Task: estimate the PBEsol, Reuss's bound at 300 K result for LiAuGa (P6₃/mmc, No. 194).
Answer: Reuss-averaged bulk modulus at room temperature (PBEsol) 70.8 GPa

Q: What does PBEsol, Reuss's bound at 300 K give for V₅P₃ (P6₃/mcm, No. 193)?
A: The Reuss-averaged bulk modulus at room temperature (PBEsol) is 209.9 GPa.